{"compound": "MgZnO2", "space_group": "Cm", "method": "rigid-ion Morse (force field)", "energy of mixing from ZnO and MgO in the P63mc structure [meV/atom]": -0.874}
{"compound": "orthorhombic magnesium zinc oxide Mg2ZnO3", "space_group": "No. 36", "method": "LDA", "remark": "doubtful: it includes the strain energy of another functional's geometry", "energy of mixing from ZnO and MgO in the P63mc structure [meV/atom]": -5.594}